Calculated properties

- Ca4As2Te (Fd-3m): r2SCAN+rVV10 G 8.9 GPa, Young's modulus 24.7 GPa, lateral contraction ratio ν 0.39, theoretical density 2.99 g/cm3, bulk modulus 36.1 GPa, universal elastic anisotropy (AU) 1.7
- orthorhombic GaRh6Mg5 (Immm): r2SCAN meta-GGA G 72.3 GPa, Young's modulus 185 GPa, lateral contraction ratio ν 0.28, theoretical density 7.73 g/cm3, bulk modulus 139 GPa, universal elastic anisotropy (AU) 0.13
- tetragonal Ni2MgNd2 (P4/mbm): r2SCAN meta-GGA G 25.3 GPa, Young's modulus 67.1 GPa, lateral contraction ratio ν 0.33, theoretical density 6.59 g/cm3, bulk modulus 64.6 GPa, universal elastic anisotropy (AU) 0.80
- orthorhombic V2NbTi2B6 (Cmmm): r2SCAN meta-GGA G 228 GPa, Young's modulus 530 GPa, lateral contraction ratio ν 0.16, theoretical density 5.60 g/cm3, bulk modulus 261 GPa, universal elastic anisotropy (AU) 0.12
- orthorhombic SnRb2O2 (P212121): r2SCAN meta-GGA G 14.4 GPa, Young's modulus 34.8 GPa, lateral contraction ratio ν 0.20, theoretical density 4.37 g/cm3, bulk modulus 19.5 GPa, universal elastic anisotropy (AU) 0.37
- triclinic NaI·2H2O (P-1): r2SCAN+rVV10 G 6.0 GPa, Young's modulus 16.2 GPa, lateral contraction ratio ν 0.34, theoretical density 2.61 g/cm3, bulk modulus 17.1 GPa, universal elastic anisotropy (AU) 0.69; vs measured: density = 2.448 g/cm³ (293.95 K)
- orthorhombic Al2PtMg (Cmcm): r2SCAN meta-GGA G 47.3 GPa, Young's modulus 124 GPa, lateral contraction ratio ν 0.31, theoretical density 6.61 g/cm3, bulk modulus 105 GPa, universal elastic anisotropy (AU) 0.54
- orthorhombic AuLaBaSe3 (Cmcm): r2SCAN+rVV10 G 21.8 GPa, Young's modulus 56.9 GPa, lateral contraction ratio ν 0.30, theoretical density 6.97 g/cm3, bulk modulus 48.1 GPa, universal elastic anisotropy (AU) 1.6
- Ni2FePdO6 (R3): r2SCAN+U G 65.8 GPa, Young's modulus 178 GPa, lateral contraction ratio ν 0.35, theoretical density 6.22 g/cm3, bulk modulus 197 GPa, universal elastic anisotropy (AU) 0.71
- hexagonal RhTiSi (P-62m): r2SCAN meta-GGA G 98.8 GPa, Young's modulus 255 GPa, lateral contraction ratio ν 0.29, theoretical density 6.92 g/cm3, bulk modulus 205 GPa, universal elastic anisotropy (AU) 0.11
- monoclinic Au2NiCa8 (C2/m): r2SCAN meta-GGA G 9.2 GPa, Young's modulus 25.0 GPa, lateral contraction ratio ν 0.35, theoretical density 3.48 g/cm3, bulk modulus 28.4 GPa, universal elastic anisotropy (AU) 2.9
- orthorhombic Ga4Sc2Ca (Immm): r2SCAN meta-GGA G 37.9 GPa, Young's modulus 94.9 GPa, lateral contraction ratio ν 0.25, theoretical density 4.67 g/cm3, bulk modulus 56.2 GPa, universal elastic anisotropy (AU) 3.5